Within non-SCC DFTB+LJ (tight binding), hexagonal boron nitride in P6̄m2 (remark: doubtful: it includes the strain energy of another functional's geometry) is found to have an energy relative to the P63/mmc structure of 3433 meV/atom.
rhombohedral cadmium zinc indium oxide CdZn₂In₂O₆ in R3m was studied in MACE-MPA-0+D3(BJ) (machine-learned potential), where its formation energy equals -1.54 eV/atom.